DFT results

formula & case & theory & remark & ¹¹⁵In NMR quadrupolar coupling parameter C_Q [MHz] & quadrupolar asymmetry parameter η$_Q$ \\
\hline
amorphous InGaZnO4 of low density (5.53 g/cm³) & In atom (bonded to 5 O; 3.31 Å from the defect) at interstitial H (charge -1; as a hydroxyl; nearest metals Zn at 2.4 Å, Zn at 2.6 Å, In at 2.8 Å, Zn at 3.2 Å and In at 3.3 Å) & r2SCAN & such values missed their lab check, which had only other elements; a learned potential made the glass; metals trap two of the electrons, and in HSE06 such forms are almost never as stable as charge +1 & -168 & 0.72 \\